Computed values

Crystal & Space group & System & Functional & Density of states within about 0.4 eV of the Fermi level [states/eV per atom] \\
\hline
monoclinic Mo$_{2}$WTa$_{2}$Si$_{3}$ & C2/c & Ti$_\text{Ta}$ center, substituted fraction x = 1/8 & r2SCAN & 0.473 \\